{"compound": "tetragonal GeO2", "system": "complex formed by substitutional N on the O site and an O vacancy, charge +2, spin 1/2, about C2v symmetry, nucleus: O with 3 Ge at 1.76 to 1.90 Å, 2.99 Å from the atom with the most spin, mean of 2 alike", "method": "HSE06", "isotropic ¹⁷O hyperfine constant A_iso [MHz]": 0.96, "axial component of the ¹⁷O hyperfine tensor, (A∥ − A_iso)/2 [MHz]": -0.14, "nuclear quadrupole coupling constant of ¹⁷O [MHz]": 7.77, "quadrupolar asymmetry parameter ηQ": 0.09, "local spin population from Voronoi analysis [electrons]": -0.002, "net p-electron spin within the atom's projector augmented-wave sphere [electrons]": -0.002}
{"compound": "beta-Ga2O3", "space_group": "C2/m", "system": "Mg on Ga's site next to interstitial H, charge +1, spin 1/2, on the Ga site with 6 O at a mean 2.00 Å, about C1 symmetry, nucleus: O with 3 Ga at 1.85 to 1.93 Å, 2.77 Å from the atom with the most spin", "method": "PBEsol on HSE06 geometries", "isotropic ¹⁷O hyperfine constant A_iso [MHz]": -3.27, "axial component of the ¹⁷O hyperfine tensor, (A∥ − A_iso)/2 [MHz]": -9.77, "nuclear quadrupole coupling constant of ¹⁷O [MHz]": 5.83, "local spin population from Voronoi analysis [electrons]": 0.060}
{"compound": "α-quartz SiO2", "system": "substitutional C on the O site, charge 0, spin 1, about C1 symmetry, nucleus: O with 2 Si at 1.61 to 1.62 Å, 2.79 Å from the atom with the most spin", "method": "HSE06", "isotropic ¹⁷O hyperfine constant A_iso [MHz]": -2.01, "axial component of the ¹⁷O hyperfine tensor, (A∥ − A_iso)/2 [MHz]": -2.17, "nuclear quadrupole coupling constant of ¹⁷O [MHz]": -5.15, "quadrupolar asymmetry parameter ηQ": 0.27, "local spin population from Voronoi analysis [electrons]": 0.028, "s-projected spin magnetization within the atom's PAW sphere [electrons]": 0.001}
{"compound": "ZnO", "system": "complex formed by substitutional N on the O site and an O vacancy, charge 0, spin 1/2, about Cs symmetry, nucleus: O with 4 Zn at 1.94 to 1.99 Å, 1.94 Å from the atom with the most spin, mean of 2 alike, the higher in isotropic coupling's size of 2 such", "method": "HSE06", "remark": "this charge is never the stable one", "isotropic ¹⁷O hyperfine constant A_iso [MHz]": -18.2, "axial component of the ¹⁷O hyperfine tensor, (A∥ − A_iso)/2 [MHz]": -3.89, "nuclear quadrupole coupling constant of ¹⁷O [MHz]": -0.84, "quadrupolar asymmetry parameter ηQ": 0.34, "local spin population from Voronoi analysis [electrons]": 0.026, "s-projected spin magnetization within the atom's PAW sphere [electrons]": 0.002}
{"compound": "ordered Hf0.5Zr0.5O2", "space_group": "Pc", "system": "substitutional La on the Zr site, polar orthorhombic phase, Hf and Zr in alternate (001) planes, charge 0, spin 1/2, about C1 symmetry, nucleus: O with 2 Zr at 2.03 to 2.18 Å and 1 Hf at 2.13 Å, 4.56 Å from the atom with the most spin", "method": "HSE06", "remark": "a lower, rearranged state exists", "isotropic ¹⁷O hyperfine constant A_iso [MHz]": -2.40, "axial component of the ¹⁷O hyperfine tensor, (A∥ − A_iso)/2 [MHz]": -2.84, "nuclear quadrupole coupling constant of ¹⁷O [MHz]": 1.44, "quadrupolar asymmetry parameter ηQ": 0.79, "local spin population from Voronoi analysis [electrons]": 0.015, "net p-electron spin within the atom's projector augmented-wave sphere [electrons]": 0.014}
{"compound": "monoclinic HfO2", "space_group": "P21/c", "system": "complex formed by substitutional Al on the Hf site and substitutional N on the O site, charge +3, spin 1/2, on the O site with 3 Hf at a mean 2.08 Å, about C1 symmetry, nucleus: O with 1 Al at 1.85 Å and 3 Hf at 2.19 to 2.26 Å, 2.61 Å from the atom with the most spin", "method": "DD-PBE0 on HSE06 geometries", "isotropic ¹⁷O hyperfine constant A_iso [MHz]": -2.20, "axial component of the ¹⁷O hyperfine tensor, (A∥ − A_iso)/2 [MHz]": -2.24, "nuclear quadrupole coupling constant of ¹⁷O [MHz]": 1.16, "local spin population from Voronoi analysis [electrons]": 0.012}
{"compound": "monoclinic ZrO2", "space_group": "P21/c", "system": "La on Zr's site, charge +1, spin 1, about C1 symmetry, nucleus: O with 1 O at 2.11 Å and 4 Zr at 2.22 to 2.45 Å, 2.11 Å from the atom with the most spin", "method": "PBEsol on HSE06 geometries", "remark": "a lower, rearranged state exists", "isotropic ¹⁷O hyperfine constant A_iso [MHz]": -25.4, "axial component of the ¹⁷O hyperfine tensor, (A∥ − A_iso)/2 [MHz]": -30.3, "nuclear quadrupole coupling constant of ¹⁷O [MHz]": -5.71, "local spin population from Voronoi analysis [electrons]": 0.389}
{"compound": "bixbyite In2O3", "system": "substitutional Cr on the In site, charge 0, spin 3/2, on the In site with 6 O at a mean 2.18 Å, about S6 symmetry, nucleus: O with 4 In at 2.13 to 2.22 Å, 4.09 Å from the atom with the most spin, mean of 6 alike", "method": "HSE06", "isotropic ¹⁷O hyperfine constant A_iso [MHz]": -0.84, "axial component of the ¹⁷O hyperfine tensor, (A∥ − A_iso)/2 [MHz]": -0.20, "nuclear quadrupole coupling constant of ¹⁷O [MHz]": 1.38, "quadrupolar asymmetry parameter ηQ": 0.71, "local spin population from Voronoi analysis [electrons]": 0.003, "net p-electron spin within the atom's projector augmented-wave sphere [electrons]": 0.002}
{"compound": "alpha-Al2O3", "space_group": "R-3c", "system": "complex formed by substitutional Cl on the O site and an O vacancy, charge 0, spin 1/2, about C1 symmetry, nucleus: O with 4 Al at 1.85 to 2.05 Å, 2.95 Å from the atom with the most spin", "method": "DD-PBE0 on HSE06 geometries", "isotropic ¹⁷O hyperfine constant A_iso [MHz]": -39.0, "axial component of the ¹⁷O hyperfine tensor, (A∥ − A_iso)/2 [MHz]": -5.32, "nuclear quadrupole coupling constant of ¹⁷O [MHz]": 2.79, "local spin population from Voronoi analysis [electrons]": 0.040}
{"compound": "tetragonal SrTiO3", "system": "substitutional Al on the Ti site, charge +1, spin 1, about C1 symmetry, nucleus: O with 1 Al at 1.89 Å, 1 Ti at 1.95 Å and 3 Sr at 2.77 to 2.82 Å, 2.61 Å from the atom with the most spin", "method": "HSE06", "remark": "some of the distortion may be the host's own", "isotropic ¹⁷O hyperfine constant A_iso [MHz]": -10.5, "axial component of the ¹⁷O hyperfine tensor, (A∥ − A_iso)/2 [MHz]": 5.76, "nuclear quadrupole coupling constant of ¹⁷O [MHz]": -1.34, "quadrupolar asymmetry parameter ηQ": 0.34, "local spin population from Voronoi analysis [electrons]": 0.131, "s-projected spin magnetization within the atom's PAW sphere [electrons]": 0.004}
{"compound": "HfSiO4", "space_group": "I41/amd", "system": "Si vacancy, charge -1, spin 1/2, about C1 symmetry, nucleus: O with 2 Hf at 1.95 to 1.96 Å, 2.49 Å from the atom with the most spin", "method": "r2SCAN on HSE06 geometries", "remark": "in a test radical the isotropic part was over 25% off the all-electron value", "isotropic ¹⁷O hyperfine constant A_iso [MHz]": -23.3, "axial component of the ¹⁷O hyperfine tensor, (A∥ − A_iso)/2 [MHz]": -7.29}
{"compound": "sinoite (Si2N2O)", "system": "N vacancy, charge 0, spin 1/2, about C1 symmetry, nucleus: O with 2 Si at 1.62 to 1.63 Å, 1.62 Å from the atom with the most spin", "method": "r2SCAN on HSE06 geometries", "remark": "a lower, rearranged state exists; the state is in doubt; in a test radical the isotropic part was over 25% off the all-electron value", "isotropic ¹⁷O hyperfine constant A_iso [MHz]": -49.2, "axial component of the ¹⁷O hyperfine tensor, (A∥ − A_iso)/2 [MHz]": -10.4}
{"compound": "hexagonal La2O3", "space_group": "P-3m1", "system": "interstitial H, charge 0, spin 1/2, about D3d symmetry, nucleus: O with 4 La at 2.35 to 2.44 Å and 1 H at 2.47 Å, 2.47 Å from the atom with the most spin, mean of 6 alike", "method": "PBEsol on HSE06 geometries", "remark": "this charge is never the stable one", "isotropic ¹⁷O hyperfine constant A_iso [MHz]": -7.80, "axial component of the ¹⁷O hyperfine tensor, (A∥ − A_iso)/2 [MHz]": -10.0, "nuclear quadrupole coupling constant of ¹⁷O [MHz]": -0.48, "local spin population from Voronoi analysis [electrons]": 0.062}
{"compound": "MgO", "system": "substitutional B on the Mg site, charge 0, spin 1/2, about C3v symmetry, nucleus: O with 6 Mg at 2.09 to 2.12 Å, 2.99 Å from the atom with the most spin", "method": "PBEsol on HSE06 geometries", "isotropic ¹⁷O hyperfine constant A_iso [MHz]": -16.6, "axial component of the ¹⁷O hyperfine tensor, (A∥ − A_iso)/2 [MHz]": -0.34, "nuclear quadrupole coupling constant of ¹⁷O [MHz]": 0.42, "local spin population from Voronoi analysis [electrons]": 0.004}
{"compound": "4H-SiC", "space_group": "P63mc", "system": "O on C's site next to a vacancy of Si, 4H polytype, charge +1, spin 3/2, on the hexagonal site of C and the quasi-cubic site of Si, about Cs symmetry, nucleus: O with 3 Si at 1.84 Å, part of the defect, 3.52 Å from the atom with the most spin", "method": "PBEsol on HSE06 geometries", "remark": "a state with opposed spins is lower; not HSE06's ground state", "isotropic ¹⁷O hyperfine constant A_iso [MHz]": -0.64, "axial component of the ¹⁷O hyperfine tensor, (A∥ − A_iso)/2 [MHz]": -0.86, "nuclear quadrupole coupling constant of ¹⁷O [MHz]": 6.07, "local spin population from Voronoi analysis [electrons]": 0.024}
{"compound": "rutile TiO2", "system": "substitutional Fe on the Ti site, charge +2, spin 2, about Cs symmetry, nucleus: O with 1 Fe at 1.85 Å and 2 Ti at 1.97 to 1.99 Å, 1.85 Å from the atom with the most spin", "method": "HSE06", "isotropic ¹⁷O hyperfine constant A_iso [MHz]": 1.63, "axial component of the ¹⁷O hyperfine tensor, (A∥ − A_iso)/2 [MHz]": 3.71, "nuclear quadrupole coupling constant of ¹⁷O [MHz]": -6.83, "quadrupolar asymmetry parameter ηQ": 0.36, "local spin population from Voronoi analysis [electrons]": -0.038, "s-projected spin magnetization within the atom's PAW sphere [electrons]": -0.001}